Calculated properties

[GGA-PBE] CaMnFeP2 (space group I-4m2), (100) surface, 5.7 Å film (remark: doubtful): DOS within ~0.2 eV of EF = 1.292 states/eV per atom